Relaxed structures from a DFT study of Cd on Al's site at the Al core of the 30° Shockley partial in AlP (F-43m)

They can include metastable forms and reference structures, such as a clean host or a free molecule. Learned potentials proposed many of the starting structures, and made any amorphous part.

The host alone in the perfect supercell (288 Al and 288 P atoms), relaxed in r2SCAN:
576
Lattice="20.1282 -18.9771 0 20.1282 18.9771 0 0 0 15.4947" pbc="T T T"
P 20.128 -16.605 0
Al 22.365 -15.814 0
P 15.655 -13.442 0
P 22.365 -13.442 0
Al 17.892 -12.651 0
Al 24.601 -12.651 0
P 11.182 -10.279 0
P 17.892 -10.279 0
P 24.601 -10.279 0
Al 13.419 -9.488 0
Al 20.128 -9.489 0
Al 26.838 -9.489 0
P 13.419 -7.116 0
P 20.128 -7.116 0
P 26.838 -7.116 0
Al 8.946 -6.326 0
Al 15.655 -6.326 0
Al 22.365 -6.326 0
Al 29.074 -6.326 0
P 8.946 -3.954 0
P 15.655 -3.954 0
P 22.365 -3.954 0
P 29.074 -3.954 0
P 35.784 -3.954 0
Al 4.473 -3.163 0
Al 11.182 -3.163 0
Al 17.892 -3.163 0
Al 24.601 -3.163 0
Al 31.311 -3.163 0
P 4.473 -0.791 0
P 11.182 -0.791 0
P 17.892 -0.791 0
P 24.601 -0.791 0
P 31.311 -0.791 0
P 38.02 -0.791 0
Al 0 0 0
Al 6.709 0 0
Al 13.419 0 0
Al 20.128 0 0
Al 26.838 0 0
Al 33.547 0 0
P 6.709 2.372 0
P 13.419 2.372 0
P 20.128 2.372 0
P 26.838 2.372 0
P 33.547 2.372 0
Al 8.946 3.163 0
Al 15.655 3.163 0
Al 22.365 3.163 0
Al 29.074 3.163 0
Al 35.783 3.163 0
P 8.946 5.535 0
P 15.655 5.535 0
P 22.365 5.535 0
P 29.074 5.535 0
Al 11.182 6.326 0
Al 17.892 6.326 0
Al 24.601 6.326 0
Al 31.311 6.326 0
P 11.182 8.698 0
P 17.892 8.698 0
P 24.601 8.698 0
Al 13.419 9.489 0
Al 20.128 9.489 0
Al 26.838 9.489 0
P 13.419 11.861 0
P 20.128 11.861 0
P 26.838 11.861 0
Al 15.655 12.651 0
Al 22.365 12.651 0
P 22.365 15.024 0
Al 17.892 15.814 0
Al 19.01 -15.814 1.937
P 19.01 -13.442 1.937
P 25.719 -13.442 1.937
Al 14.537 -12.651 1.937
Al 21.247 -12.651 1.937
P 14.537 -10.279 1.937
P 21.246 -10.279 1.937
P 27.956 -10.279 1.937
Al 10.064 -9.489 1.937
Al 16.773 -9.489 1.937
Al 23.483 -9.489 1.937
P 10.064 -7.116 1.937
P 16.773 -7.116 1.937
P 23.483 -7.116 1.937
P 30.192 -7.116 1.937
Al 12.301 -6.326 1.937
Al 19.01 -6.326 1.937
Al 25.719 -6.326 1.937
Al 32.429 -6.326 1.937
P 5.591 -3.954 1.937
P 12.301 -3.954 1.937
P 19.01 -3.954 1.937
P 25.719 -3.954 1.937
P 32.429 -3.954 1.937
Al 7.828 -3.163 1.937
Al 14.537 -3.163 1.937
Al 21.247 -3.163 1.937
Al 27.956 -3.163 1.937
Al 34.665 -3.163 1.937
P 1.118 -0.791 1.937
P 7.828 -0.791 1.937
P 14.537 -0.791 1.937
P 21.247 -0.791 1.937
P 27.956 -0.791 1.937
P 34.665 -0.791 1.937
Al 3.355 0 1.937
Al 10.064 0 1.937
Al 16.773 0 1.937
Al 23.483 0 1.937
Al 30.192 0 1.937
Al 36.902 0 1.937
P 3.355 2.372 1.937
P 10.064 2.372 1.937
P 16.773 2.372 1.937
P 23.483 2.372 1.937
P 30.192 2.372 1.937
P 36.902 2.372 1.937
Al 5.591 3.163 1.937
Al 12.301 3.163 1.937
Al 19.01 3.163 1.937
Al 25.719 3.163 1.937
Al 32.429 3.163 1.937
P 12.301 5.535 1.937
P 19.01 5.535 1.937
P 25.719 5.535 1.937
P 32.429 5.535 1.937
Al 7.828 6.326 1.937
Al 14.537 6.326 1.937
Al 21.247 6.326 1.937
Al 27.956 6.326 1.937
P 14.537 8.698 1.937
P 21.247 8.698 1.937
P 27.956 8.698 1.937
Al 10.064 9.489 1.937
Al 16.773 9.489 1.937
Al 23.483 9.489 1.937
P 16.773 11.861 1.937
P 23.483 11.861 1.937
Al 19.01 12.651 1.937
Al 25.719 12.651 1.937
P 19.01 15.024 1.937
Al 21.247 15.814 1.937
P 20.128 -16.605 3.874
Al 22.365 -15.814 3.874
P 15.655 -13.442 3.874
P 22.365 -13.442 3.874
Al 17.892 -12.651 3.874
Al 24.601 -12.651 3.874
P 11.182 -10.279 3.874
P 17.892 -10.279 3.874
P 24.601 -10.279 3.874
Al 13.419 -9.488 3.874
Al 20.128 -9.489 3.874
Al 26.838 -9.489 3.874
P 13.419 -7.116 3.874
P 20.128 -7.116 3.874
P 26.838 -7.116 3.874
Al 8.946 -6.326 3.874
Al 15.655 -6.326 3.874
Al 22.365 -6.326 3.874
Al 29.074 -6.326 3.874
P 8.946 -3.954 3.874
P 15.655 -3.954 3.874
P 22.365 -3.954 3.874
P 29.074 -3.954 3.874
P 35.784 -3.954 3.874
Al 4.473 -3.163 3.874
Al 11.182 -3.163 3.874
Al 17.892 -3.163 3.874
Al 24.601 -3.163 3.874
Al 31.311 -3.163 3.874
P 4.473 -0.791 3.874
P 11.182 -0.791 3.874
P 17.892 -0.791 3.874
P 24.601 -0.791 3.874
P 31.311 -0.791 3.874
P 38.02 -0.791 3.874
Al 0 0 3.874
Al 6.709 0 3.874
Al 13.419 0 3.874
Al 20.128 0 3.874
Al 26.838 0 3.874
Al 33.547 0 3.874
P 6.709 2.372 3.874
P 13.419 2.372 3.874
P 20.128 2.372 3.874
P 26.838 2.372 3.874
P 33.547 2.372 3.874
Al 8.946 3.163 3.874
Al 15.655 3.163 3.874
Al 22.365 3.163 3.874
Al 29.074 3.163 3.874
Al 35.783 3.163 3.874
P 8.946 5.535 3.874
P 15.655 5.535 3.874
P 22.365 5.535 3.874
P 29.074 5.535 3.874
Al 11.182 6.326 3.874
Al 17.892 6.326 3.874
Al 24.601 6.326 3.874
Al 31.311 6.326 3.874
P 11.182 8.698 3.874
P 17.892 8.698 3.874
P 24.601 8.698 3.874
Al 13.419 9.489 3.874
Al 20.128 9.489 3.874
Al 26.838 9.489 3.874
P 13.419 11.861 3.874
P 20.128 11.861 3.874
P 26.838 11.861 3.874
Al 15.655 12.651 3.874
Al 22.365 12.651 3.874
P 22.365 15.024 3.874
Al 17.892 15.814 3.874
Al 19.01 -15.814 5.81
P 19.01 -13.442 5.81
P 25.719 -13.442 5.81
Al 14.537 -12.651 5.81
Al 21.247 -12.651 5.81
P 14.537 -10.279 5.81
P 21.246 -10.279 5.81
P 27.956 -10.279 5.81
Al 10.064 -9.489 5.81
Al 16.773 -9.489 5.81
Al 23.483 -9.489 5.81
P 10.064 -7.116 5.81
P 16.773 -7.116 5.81
P 23.483 -7.116 5.81
P 30.192 -7.116 5.81
Al 12.301 -6.326 5.81
Al 19.01 -6.326 5.81
Al 25.719 -6.326 5.81
Al 32.429 -6.326 5.81
P 5.591 -3.954 5.81
P 12.301 -3.954 5.81
P 19.01 -3.954 5.81
P 25.719 -3.954 5.81
P 32.429 -3.954 5.81
Al 7.828 -3.163 5.81
Al 14.537 -3.163 5.81
Al 21.247 -3.163 5.81
Al 27.956 -3.163 5.81
Al 34.665 -3.163 5.81
P 1.118 -0.791 5.81
P 7.828 -0.791 5.81
P 14.537 -0.791 5.81
P 21.247 -0.791 5.81
P 27.956 -0.791 5.81
P 34.665 -0.791 5.81
Al 3.355 0 5.81
Al 10.064 0 5.81
Al 16.773 0 5.81
Al 23.483 0 5.81
Al 30.192 0 5.81
Al 36.902 0 5.81
P 3.355 2.372 5.81
P 10.064 2.372 5.81
P 16.773 2.372 5.81
P 23.483 2.372 5.81
P 30.192 2.372 5.81
P 36.902 2.372 5.81
Al 5.591 3.163 5.81
Al 12.301 3.163 5.81
Al 19.01 3.163 5.81
Al 25.719 3.163 5.81
Al 32.429 3.163 5.81
P 12.301 5.535 5.81
P 19.01 5.535 5.81
P 25.719 5.535 5.81
P 32.429 5.535 5.81
Al 7.828 6.326 5.81
Al 14.537 6.326 5.81
Al 21.247 6.326 5.81
Al 27.956 6.326 5.81
P 14.537 8.698 5.81
P 21.247 8.698 5.81
P 27.956 8.698 5.81
Al 10.064 9.489 5.81
Al 16.773 9.489 5.81
Al 23.483 9.489 5.81
P 16.773 11.861 5.81
P 23.483 11.861 5.81
Al 19.01 12.651 5.81
Al 25.719 12.651 5.81
P 19.01 15.024 5.81
Al 21.247 15.814 5.81
P 20.128 -16.605 7.747
Al 22.365 -15.814 7.747
P 15.655 -13.442 7.747
P 22.365 -13.442 7.747
Al 17.892 -12.651 7.747
Al 24.601 -12.651 7.747
P 11.182 -10.279 7.747
P 17.892 -10.279 7.747
P 24.601 -10.279 7.747
Al 13.419 -9.488 7.747
Al 20.128 -9.489 7.747
Al 26.838 -9.489 7.747
P 13.419 -7.116 7.747
P 20.128 -7.116 7.747
P 26.838 -7.116 7.747
Al 8.946 -6.326 7.747
Al 15.655 -6.326 7.747
Al 22.365 -6.326 7.747
Al 29.074 -6.326 7.747
P 8.946 -3.954 7.747
P 15.655 -3.954 7.747
P 22.365 -3.954 7.747
P 29.074 -3.954 7.747
P 35.784 -3.954 7.747
Al 4.473 -3.163 7.747
Al 11.182 -3.163 7.747
Al 17.892 -3.163 7.747
Al 24.601 -3.163 7.747
Al 31.311 -3.163 7.747
P 4.473 -0.791 7.747
P 11.182 -0.791 7.747
P 17.892 -0.791 7.747
P 24.601 -0.791 7.747
P 31.311 -0.791 7.747
P 38.02 -0.791 7.747
Al 0 0 7.747
Al 6.709 0 7.747
Al 13.419 0 7.747
Al 20.128 0 7.747
Al 26.838 0 7.747
Al 33.547 0 7.747
P 6.709 2.372 7.747
P 13.419 2.372 7.747
P 20.128 2.372 7.747
P 26.838 2.372 7.747
P 33.547 2.372 7.747
Al 8.946 3.163 7.747
Al 15.655 3.163 7.747
Al 22.365 3.163 7.747
Al 29.074 3.163 7.747
Al 35.783 3.163 7.747
P 8.946 5.535 7.747
P 15.655 5.535 7.747
P 22.365 5.535 7.747
P 29.074 5.535 7.747
Al 11.182 6.326 7.747
Al 17.892 6.326 7.747
Al 24.601 6.326 7.747
Al 31.311 6.326 7.747
P 11.182 8.698 7.747
P 17.892 8.698 7.747
P 24.601 8.698 7.747
Al 13.419 9.489 7.747
Al 20.128 9.489 7.747
Al 26.838 9.489 7.747
P 13.419 11.861 7.747
P 20.128 11.861 7.747
P 26.838 11.861 7.747
Al 15.655 12.651 7.747
Al 22.365 12.651 7.747
P 22.365 15.024 7.747
Al 17.892 15.814 7.747
Al 19.01 -15.814 9.684
P 19.01 -13.442 9.684
P 25.719 -13.442 9.684
Al 14.537 -12.651 9.684
Al 21.247 -12.651 9.684
P 14.537 -10.279 9.684
P 21.246 -10.279 9.684
P 27.956 -10.279 9.684
Al 10.064 -9.489 9.684
Al 16.773 -9.489 9.684
Al 23.483 -9.489 9.684
P 10.064 -7.116 9.684
P 16.773 -7.116 9.684
P 23.483 -7.116 9.684
P 30.192 -7.116 9.684
Al 12.301 -6.326 9.684
Al 19.01 -6.326 9.684
Al 25.719 -6.326 9.684
Al 32.429 -6.326 9.684
P 5.591 -3.954 9.684
P 12.301 -3.954 9.684
P 19.01 -3.954 9.684
P 25.719 -3.954 9.684
P 32.429 -3.954 9.684
Al 7.828 -3.163 9.684
Al 14.537 -3.163 9.684
Al 21.247 -3.163 9.684
Al 27.956 -3.163 9.684
Al 34.665 -3.163 9.684
P 1.118 -0.791 9.684
P 7.828 -0.791 9.684
P 14.537 -0.791 9.684
P 21.247 -0.791 9.684
P 27.956 -0.791 9.684
P 34.665 -0.791 9.684
Al 3.355 0 9.684
Al 10.064 0 9.684
Al 16.773 0 9.684
Al 23.483 0 9.684
Al 30.192 0 9.684
Al 36.902 0 9.684
P 3.355 2.372 9.684
P 10.064 2.372 9.684
P 16.773 2.372 9.684
P 23.483 2.372 9.684
P 30.192 2.372 9.684
P 36.902 2.372 9.684
Al 5.591 3.163 9.684
Al 12.301 3.163 9.684
Al 19.01 3.163 9.684
Al 25.719 3.163 9.684
Al 32.429 3.163 9.684
P 12.301 5.535 9.684
P 19.01 5.535 9.684
P 25.719 5.535 9.684
P 32.429 5.535 9.684
Al 7.828 6.326 9.684
Al 14.537 6.326 9.684
Al 21.247 6.326 9.684
Al 27.956 6.326 9.684
P 14.537 8.698 9.684
P 21.247 8.698 9.684
P 27.956 8.698 9.684
Al 10.064 9.489 9.684
Al 16.773 9.489 9.684
Al 23.483 9.489 9.684
P 16.773 11.861 9.684
P 23.483 11.861 9.684
Al 19.01 12.651 9.684
Al 25.719 12.651 9.684
P 19.01 15.024 9.684
Al 21.247 15.814 9.684
P 20.128 -16.605 11.621
Al 22.365 -15.814 11.621
P 15.655 -13.442 11.621
P 22.365 -13.442 11.621
Al 17.892 -12.651 11.621
Al 24.601 -12.651 11.621
P 11.182 -10.279 11.621
P 17.892 -10.279 11.621
P 24.601 -10.279 11.621
Al 13.419 -9.488 11.621
Al 20.128 -9.489 11.621
Al 26.838 -9.489 11.621
P 13.419 -7.116 11.621
P 20.128 -7.116 11.621
P 26.838 -7.116 11.621
Al 8.946 -6.326 11.621
Al 15.655 -6.326 11.621
Al 22.365 -6.326 11.621
Al 29.074 -6.326 11.621
P 8.946 -3.954 11.621
P 15.655 -3.954 11.621
P 22.365 -3.954 11.621
P 29.074 -3.954 11.621
P 35.784 -3.954 11.621
Al 4.473 -3.163 11.621
Al 11.182 -3.163 11.621
Al 17.892 -3.163 11.621
Al 24.601 -3.163 11.621
Al 31.311 -3.163 11.621
P 4.473 -0.791 11.621
P 11.182 -0.791 11.621
P 17.892 -0.791 11.621
P 24.601 -0.791 11.621
P 31.311 -0.791 11.621
P 38.02 -0.791 11.621
Al 0 0 11.621
Al 6.709 0 11.621
Al 13.419 0 11.621
Al 20.128 0 11.621
Al 26.838 0 11.621
Al 33.547 0 11.621
P 6.709 2.372 11.621
P 13.419 2.372 11.621
P 20.128 2.372 11.621
P 26.838 2.372 11.621
P 33.547 2.372 11.621
Al 8.946 3.163 11.621
Al 15.655 3.163 11.621
Al 22.365 3.163 11.621
Al 29.074 3.163 11.621
Al 35.783 3.163 11.621
P 8.946 5.535 11.621
P 15.655 5.535 11.621
P 22.365 5.535 11.621
P 29.074 5.535 11.621
Al 11.182 6.326 11.621
Al 17.892 6.326 11.621
Al 24.601 6.326 11.621
Al 31.311 6.326 11.621
P 11.182 8.698 11.621
P 17.892 8.698 11.621
P 24.601 8.698 11.621
Al 13.419 9.489 11.621
Al 20.128 9.489 11.621
Al 26.838 9.489 11.621
P 13.419 11.861 11.621
P 20.128 11.861 11.621
P 26.838 11.861 11.621
Al 15.655 12.651 11.621
Al 22.365 12.651 11.621
P 22.365 15.024 11.621
Al 17.892 15.814 11.621
Al 19.01 -15.814 13.558
P 19.01 -13.442 13.558
P 25.719 -13.442 13.558
Al 14.537 -12.651 13.558
Al 21.247 -12.651 13.558
P 14.537 -10.279 13.558
P 21.246 -10.279 13.558
P 27.956 -10.279 13.558
Al 10.064 -9.489 13.558
Al 16.773 -9.489 13.558
Al 23.483 -9.489 13.558
P 10.064 -7.116 13.558
P 16.773 -7.116 13.558
P 23.483 -7.116 13.558
P 30.192 -7.116 13.558
Al 12.301 -6.326 13.558
Al 19.01 -6.326 13.558
Al 25.719 -6.326 13.558
Al 32.429 -6.326 13.558
P 5.591 -3.954 13.558
P 12.301 -3.954 13.558
P 19.01 -3.954 13.558
P 25.719 -3.954 13.558
P 32.429 -3.954 13.558
Al 7.828 -3.163 13.558
Al 14.537 -3.163 13.558
Al 21.247 -3.163 13.558
Al 27.956 -3.163 13.558
Al 34.665 -3.163 13.558
P 1.118 -0.791 13.558
P 7.828 -0.791 13.558
P 14.537 -0.791 13.558
P 21.247 -0.791 13.558
P 27.956 -0.791 13.558
P 34.665 -0.791 13.558
Al 3.355 0 13.558
Al 10.064 0 13.558
Al 16.773 0 13.558
Al 23.483 0 13.558
Al 30.192 0 13.558
Al 36.902 0 13.558
P 3.355 2.372 13.558
P 10.064 2.372 13.558
P 16.773 2.372 13.558
P 23.483 2.372 13.558
P 30.192 2.372 13.558
P 36.902 2.372 13.558
Al 5.591 3.163 13.558
Al 12.301 3.163 13.558
Al 19.01 3.163 13.558
Al 25.719 3.163 13.558
Al 32.429 3.163 13.558
P 12.301 5.535 13.558
P 19.01 5.535 13.558
P 25.719 5.535 13.558
P 32.429 5.535 13.558
Al 7.828 6.326 13.558
Al 14.537 6.326 13.558
Al 21.247 6.326 13.558
Al 27.956 6.326 13.558
P 14.537 8.698 13.558
P 21.247 8.698 13.558
P 27.956 8.698 13.558
Al 10.064 9.489 13.558
Al 16.773 9.489 13.558
Al 23.483 9.489 13.558
P 16.773 11.861 13.558
P 23.483 11.861 13.558
Al 19.01 12.651 13.558
Al 25.719 12.651 13.558
P 19.01 15.024 13.558
Al 21.247 15.814 13.558
